Computed values

Compound & System & Method & Remark & Electric flux density D at mid-thickness of the film [μC cm⁻²] \\
\hline
short-circuited SrRuO3/BaTiO3/SrRuO3 (001) capacitor with a tetragonal P4mm film and RuO2-terminated electrodes & monodomain ferroelectric of 17 cation planes with BaO terminations, biaxially strained by -3%, cubic-perovskite-type SrRuO3 epitaxially strained to it, atomically sharp interfaces & r2SCAN+rVV10 & not checked against measurements; sensitive to the k-mesh; sensitive to spin; carriers spilled into the film in r2SCAN+rVV10, so barriers and fields reflect a pinned band edge, not the interface & 40.9 \\
short-circuited SrMoO3/PbTiO3/SrMoO3 (001) capacitor with a tetragonal P4mm film and SrO-terminated electrodes & 17-cation-layer film, TiO2 termination, SrMoO3 (cubic perovskite) strained to the film lattice, abrupt monodomain model & r2SCAN+rVV10 & not checked against measurements; sensitive to the k-mesh; carriers spilled into the film in r2SCAN+rVV10, so barriers and fields reflect a pinned band edge, not the interface & 64.5 \\